| crystal | space group | system | functional | remark | result |
|---|---|---|---|---|---|
| gas-phase dissociative ionization e⁻ + InH2(OEt) → InH(OEt)⁺ + H + 2 e⁻ | - | - | B2GP-PLYP-D3(BJ)//ωB97X-D3(BJ) | not checked against measurements | thermochemical threshold energy at 0 K 9.61 eV |
| sinoite (disilicon dinitride oxide) | - | Zn substitutional on Si (Zn(Si)), charge 0, spin 1, about C1 symmetry, nucleus: Si with 1 O at 1.61 Å and 3 N at 1.71 to 1.74 Å, 1.74 Å from the atom with the most spin | DD-PBE0 on HSE06 geometries | the isotropic part lacks core polarization | isotropic ²⁹Si hyperfine coupling a 15.4 MHz; axial ²⁹Si hyperfine coupling b (A∥ = a + 2b) 0.17 MHz |
| a-InGaZnO4 (6.9 OH/nm²) | - | O atom (in C5H8InO3; bonded to H and In; accepting an H bond from O) of the adsorbed product of the step O-In(acac)2* + H2O → O-In(OH)(acac)* + Hacac (earlier: In(acac)3 binds at O-H and loses acac as Hacac), coverage 0.86 per nm² | r²SCAN ΔSCF on r²SCAN+rVV10 geometries | its lab check passed, but had no case like this; one small patch, and a learned potential made the glass; the surface is metastable, as it has a lower form; the product may have lower forms | core-level O 1s binding energy (from the vacuum level of the adsorbate-free surface, calibrated to one measured line) 535.90 eV; core-level O 1s binding-energy shift (relative to the substrate's own line) 1.35 eV; initial-state part of the O 1s shift (relative to the substrate's own line) -0.18 eV; final-state (screening) part of the O 1s shift (relative to the substrate's own line) 1.53 eV |
| NiSi(010) (clean surface, Pnma indexing, b = shortest axis) | - | Br atom (bonded to Si of the surface) of reacted SiBr4 (split into Br3Si (on Ni and Si) and Br (on Si)), coverage 0.89 per nm² | r²SCAN ΔSCF on r²SCAN+rVV10 geometries | not checked against measurements; the thin slab distorts; the surface is metastable, as it has a lower form; other products may be lower | core-level Br 3d5/2 binding-energy shift (relative to Br bonded to Si in gaseous SiBr4, after adding the adsorbate-free surface's work function) -3.00 eV; initial-state part of the Br 3d5/2 shift (relative to Br bonded to Si in gaseous SiBr4, after adding the adsorbate-free surface's work function) -0.56 eV; final-state (screening) part of the Br 3d5/2 shift (relative to Br bonded to Si in gaseous SiBr4, after adding the adsorbate-free surface's work function) -2.44 eV |
| polar orthorhombic (Pca21) Hf0.5Zr0.5O2 with Gd on 6.25% of the cation sites and compensating vacancies on 1.56% of the O sites | - | (001) film at +3% biaxial strain, one quasi-random Hf15Zr15Gd2O63 cell, uniform polarization reversal with oxygen crossing the cation planes, through Pbcm | r²SCAN+rVV10 | this method missed its lab check; real films switch at far lower fields | intrinsic coercive field from the path's steepest slope (forward) 15.9 MV/cm; intrinsic coercive field from the path's steepest slope (backward) 15.0 MV/cm |
| clean TiN(100) | - | Mo(C6H6)2 adsorbed, 1.16 nm² cell | r²SCAN+rVV10 | - | change in the cell's dipole moment on adsorption (positive if its positive end points outward) 0.29 e Å; change in work function on adsorption -0.47 eV; zero-point correction to the adsorption energy -0.01 eV; harmonic entropy of adsorption (250 °C, 1 bar) -156 J/(mol K) |
| a-Si3N4 with 4.3 NH2/nm² and 4.3 NH/nm² | - | reaction HfI4 → HfI3* + I*, 1.16 nm² cell | r²SCAN+rVV10 | this method missed its lab check on barriers; includes a surface proton's move; its edge-sharing tetrahedra may be unusually reactive; one patch of a glass that a learned potential made; the saddle may be that of another motion; the slab has a lower form | activation barrier (from the adsorbed state) 1.79 eV |
| amorphous In2O3 | - | O atom (neighbours In at 2.12 Å (which has 4 O), In at 2.16 Å (5 O), In at 2.19 Å (5 O), In at 2.55 Å (5 O); 2.62 Å from the defect) at interstitial H (charge -1; as H on metal; nearest metals In at 1.8 Å, In at 2.0 Å, In at 2.8 Å, In at 3.2 Å and In at 3.3 Å) | HSE06 on r²SCAN geometries | such values missed their lab check; a learned potential made the glass; usually not the lowest form at this charge | quadrupole coupling C_Q of ¹⁷O 3.89 MHz; field-gradient asymmetry η 0.41 |
| gas-phase EI fragmentation pathway SeO2(OH) + e⁻ → SeO(OH) + O⁺ + 2e⁻ | - | - | r²SCAN-D4//ωB97X-D3(BJ) | not checked against measurements | thermochemical threshold energy at 0 K 16.47 eV |
| gaseous TeO2Cl | - | name: chlorodioxotellurium | ωB97X-D3(BJ) | - | highest Hirshfeld spin population on one O atom 0.86; Hirshfeld spin population on the Cl atom 0.02 |
| zinc-blende indium monophosphide | - | Mg substitutional on In (Mg(In)), charge -1 | r²SCAN | - | Bader charge of P (mean over 4 atoms 2.5 Å from the defect's centre) -1.05 e; Bader charge of In (mean over 11 atoms 4.1 Å from the defect's centre) 0.82 e |
| SiO2/Si(111) interface with a nearby oxygen vacancy | - | 5.6 Å into the amorphous SiO2 from interface 2, at a site bonded to 2 Si | HSE | one site in one model | net spin moment (charge state 0) 0.00 μB; shortest distance across the vacancy, Si-Si (charge state 0) 2.45 Å |
| clean (111) surface of copper | - | Hf(NO3)4 adsorbed on a full inhibitor layer of acetylacetone (enol) (bound by Hacac → C5H7O2* + ½ H2; 2.7 per nm²), less one molecule per cell,, 1.48 nm² cell | transition-state theory on optB88-vdW//r²SCAN+rVV10 | not checked against measurements; with estimated vibrations | Arrhenius activation energy of molecular desorption (250 °C) 1.78 eV; log10 of the rate constant of molecular desorption in s⁻¹ (150 °C) -3.4; log10 of the rate constant of molecular desorption in s⁻¹ (250 °C) 0.6; log10 of the rate constant of molecular desorption in s⁻¹ (350 °C) 3.4 |
| molybdenite (molybdenum(IV) sulfide) | P63/mmc, No. 194 | C substitutional on S (C(S)), 2H polytype, at the measured lattice, charge -2 | r²SCAN | - | Bader charge of Mo (mean over 3 atoms 2.0 Å from the defect's centre) 1.31 e; Bader charge of S (one atom 2.8 Å from the defect's centre) -0.65 e; Bader charge of S (mean over 6 atoms 3.2 Å from the defect's centre) -0.67 e; Bader charge of Mo (mean over 3 atoms 3.8 Å from the defect's centre) 1.25 e; Bader charge of S (mean over 2 atoms 4.0 Å from the defect's centre) -0.62 e |
| wurtzite AlN doped with 33.3% Lu on the cation sites | - | (0001) film at -1% biaxial strain, one quasi-random Al32Lu16N48 cell | r²SCAN+rVV10 | not checked against measurements | lattice constant a 3.278 Å; lattice constant c 5.167 Å |
| (Ba + Ta)-doped rutile TiO2 (16-f.u. cell, Ti sites substituted with 1 Ba and 2 Ta) | - | lowest arrangement found, stress-free, space group P1 | r²SCAN+rVV10 | not checked against measurements; the rutile cell is partly reconstructed; the rutile cell can't hold a distortion that may lower it | mean bond length of Ti 1.944 Å; shortest bond of Ti 1.790 Å; effective coordination number of Ti 5.4; largest displacement of Ti from its ideal site 0.42 Å; mean bond length of Ta 1.979 Å; shortest bond of Ta 1.884 Å |
| gas-phase dissociation AlH(NMe2)⁻ → AlH + NMe2⁻ | - | - | ωB97M-V//ωB97X-D3(BJ) | not checked against measurements | dissociation energy at 0 K 2.98 eV |
| wurtzite AlN(0001) film sandwiched between Ti-terminated TiN(111) electrodes under short-circuit conditions | - | 16 cation planes thick, rock-salt TiN strained to fit the film, abrupt single-domain model | r²SCAN+rVV10 | not checked against measurements; sensitive to spin | electric displacement field in the film's middle 136.0 μC/cm² |
| AlH2Cl adsorbate on Mo(110) | - | - | optB88-vdW//rev-vdW-DF2 | the same calculation in rev-vdW-DF2 missed its lab check on binding energies; some starts fell apart, so it may be short-lived | harmonic free energy of adsorption at 10 Pa (200 °C) -1.76 eV; harmonic free energy of adsorption at 10 Pa (300 °C) -1.51 eV; harmonic free energy of adsorption at 10 Pa (400 °C) -1.27 eV |
| diamond cubic elemental silicon | - | substitutional B dopant complexed with an interstitial C atom (B(Si)–C(i)), charge 0, spin 1/2, about C2v symmetry, nucleus: Si with 1 B at 2.04 Å and 3 Si at 2.34 to 2.39 Å, 2.97 Å from the atom with the most spin, mean of 2 alike | r²SCAN on HSE06 geometries | - | net spin on the atom (in its Voronoi cell) 0.060 electrons |
| surface reaction CCHCC_ads → CCHC_ads + C_ads over Rh(211) | - | - | harmonic transition-state theory on RPBE//rev-vdW-DF2 | - | log10 of the forward rate constant in s⁻¹ (200 °C) 4.0; log10 of the forward rate constant in s⁻¹ (300 °C) 5.7; log10 of the forward rate constant in s⁻¹ (400 °C) 6.8; log10 of the backward rate constant in s⁻¹ (300 °C, per site at unit coverages) 0.0 |
| Chevrel-phase TlMo6S8 | - | r2SCAN structure | r²SCAN + Boltzmann transport with a constant mean free path | this method missed its lab check | ordinary weak-field Hall coefficient at 295 K (negative if electron-like) (field along a) -6.48 ×10⁻¹⁰ m³/C; ordinary weak-field Hall coefficient at 295 K (negative if electron-like) (field along c) -4.63 ×10⁻¹⁰ m³/C; ordinary weak-field Hall coefficient at 295 K (negative if electron-like) (averaged over directions) -5.86 ×10⁻¹⁰ m³/C |
| WC | P-6m2 | neutral C vacancy, rich limits set by the pure elements or spontaneous vacancies, ignoring other compounds | r²SCAN | not checked against measurements | formation energy (W-rich) 2.17 eV; formation energy (C-rich) 2.63 eV |
| a-InGaZnO (In:Ga:Zn = 2:2:1) | - | O atom (bonded to 1 In, 2 Ga and 1 Zn; 2.87 Å from the defect) at interstitial H (charge -1; as a hydroxyl; nearest metals Zn at 2.3 Å, Zn at 2.4 Å, Ga at 2.7 Å, Zn at 2.7 Å and Ga at 2.7 Å) | r²SCAN | such values missed their lab check; a learned potential made the glass; the structure isn't a minimum in HSE06; metals trap two of the electrons, and in HSE06 such forms are almost never as stable as charge +1 | quadrupole coupling C_Q of ¹⁷O 4.39 MHz; field-gradient asymmetry η 0.49 |
| gaseous silane (SiH4) | - | Si atom (bonded to 4 H), isolated molecule | r²SCAN on r²SCAN+rVV10 geometries | - | Bader charge of Si (ground state) 2.60 e; Bader charge of Si (with the core hole, counting its charge) 1.66 e |
| Cl substituting for Al at the Σ11 (113)[1-10] symmetric tilt grain boundary in L12 Al3Sc | - | 1.81 solute atoms per nm² | LAK + Landauer transport | the same calculation in r2SCAN missed its lab check on pure metals' clean boundaries; may not be converged | specific resistance added to the clean boundary's -0.15 fΩ m²; specific resistance 1.62 fΩ m²; mean electron reflection probability 48.1 %; Landauer conductance per area 0.2963 ×10¹⁵ S/m² |
| the reaction Ni(CH2CHCH2)* → Ni(CH2CCH2)* + H* on Ni-terminated δ-Ni2Si(100) (axes b < a < c) | - | - | rev-vdW-DF2 | this method puts whole depositions too far uphill | reaction energy (each species adsorbed separately) 0.65 eV |
| Pb_Sn in free-standing monolayer 1T-SnS2 | - | - | HSE | such sites, shapes and spins missed their lab check | net spin moment (charge -2) 0.0 μB; distance from the Pb atom to its nearest neighbour, S (charge -2) 2.86 Å; Bader charge of the Pb atom (charge -2) 1.08 e |
| hydrogenated amorphous silicon carbonitride (a-SiCN:H, 39 at.% H, Si36N22C28H54 cell) | - | reaction Si-H + CH3OH → Si-OCH3 + H2 of one molecule with one Si-H bond, at one 1.49 Å bond picked for a low transition state, with the attacked Si bonded to 1 H, 2 N and 1 C, and the leaving H to 1 Si | transition-state theory on r²SCAN+rVV10 | not checked against measurements; the glass is a bond-switching model; other bonds change too; no tunnelling or back reaction | log10 of the prefactor in s⁻¹ (including the zero-point term, 25 °C) 12.6; log10 of the rate constant in s⁻¹ (once the molecule is beside the bond, 400 °C) -0.6; log10 of the rate per bond in s⁻¹ (in equilibrium with the gas at 1 bar, 400 °C) -3.2; log10 of the prefactor in s⁻¹ (including the zero-point term, 400 °C) 11.6; log10 of the rate constant in s⁻¹ (once the molecule is beside the bond, 900 °C) 4.3; log10 of the rate per bond in s⁻¹ (in equilibrium with the gas at 1 bar, 900 °C) 0.3 |
| InF3 surface with (01-12) orientation | - | ligand transfer F* + Hacac → acac* + HF, which hands acac to a top In atom (originally bonded to 6 F), 1.17 nm² cell | rev-vdW-DF2//r²SCAN+rVV10 | r2SCAN+rVV10 missed its lab check on barriers; the barrier may be largely the molecule's release from another site; the product has a lower form | overall barrier (largest rise from any state to a later one, desorption included) 1.35 eV |
| solid In(iPr-amd)2Cl | - | molecular crystal, space group C2/c, 2 formula units per primitive cell | r²SCAN+rVV10//rev-vdW-DF2 | the same calculation in rev-vdW-DF2 missed its lab check on differences between like compounds; melting and decomposition are ignored | log10 of the vapor pressure in Pa (25 °C) -6.7; log10 of the vapor pressure in Pa (125 °C) -0.3; log10 of the vapor pressure in Pa (175 °C) 1.8; log10 of the vapor pressure in Pa (225 °C) 3.5; sublimation temperature at a vapor pressure of 1 Torr 457 K |
| H atom transfer from adsorbed AlHF to the Al-terminated RuAl(100) surface, leaving AlF* | - | - | optB88-vdW//rev-vdW-DF2 | this method puts whole depositions too far uphill | reaction energy (each species adsorbed separately) 0.56 eV |